DFT results

* GeTiO₄ (F4̄3m), -4.5% biaxial strain in the (001) plane, other dimensions held: DFT-PBE (remark: without LO-TO splitting) highest Γ-point phonon frequency 1140 cm^-1
* NaSi₂N₃ (Cmc2₁), -0.8% uniaxial strain along [010]: GW (G₀W₀@PBE) computed VBM–CBM gap 6.10 eV
* Ga2CS (R3m), -1% uniaxial strain along [0001]: AM05 total energy per atom referenced to zero strain 0.633 meV atom⁻¹, uniaxial stress (+ tensile, − compressive) -1.318 GPa
* SnVN₂ (R3̄m): DFT-PBE formation energy -0.06 eV per atom
* SrZnSbF (P4/nmm): DFT-PBEsol formation energy -1.78 eV per atom
* W₃MoO₁₂ (Pmm2): PET-OMAD-S (machine-learned potential) lowest ω_opt(Γ) (< 0 if imaginary) -134.2 cm^-1
* V₅Ge₃ (I4/mcm): DFT-PBEsol formation energy -0.44 eV per atom; vs observed: formation enthalpy -331.8 kJ/mol (tetragonal, 298 K)
* RuCoPtSi₆ (Imm2), +1% biaxial strain in the (100) plane: DFT-PBE maximum distance from Ru to its first-shell neighbors 2.474 Å, relative change in the (100) interplanar spacing -1.344 %